Computed values

| crystal | space group | observed | functional | remark | formation energy [eV atom⁻¹] |
|---|---|---|---|---|---|
| trigonal Mg3Cd2ZnS6 | #156 | - | DFT (r2SCAN) | - | -1.26 |
| Al2PSb | P3m1 | - | PET-MAD-S 1.6 (machine-learned potential) | - | -0.40 |
| Ag5In2 | Cccm | - | DFT (LDA) | doubtful: it includes the strain energy of another functional's geometry | -0.02 |
| trigonal GaGeSb | #164 | - | PET-MAD-S 1.6 (machine-learned potential) | - | -0.07 |
| trigonal In2GaSe2S | #156 | - | SevenNet-l3i5+D3(BJ) (machine-learned potential) | - | -0.53 |
| Y2Cu4Pb5 | I4/mmm | - | PET-OMAD-S (machine-learned potential) | - | -0.11 |
| K2PdF6 | Fm-3m | K2PdF6 (phase not stated): formation enthalpy = -2040 kJ/mol, or -2.349 eV/atom (298 K) | DFT (r2SCAN) | - | -2.34 |
| cubic VMo3 | #225 | - | DFT (r2SCAN) | - | -0.10 |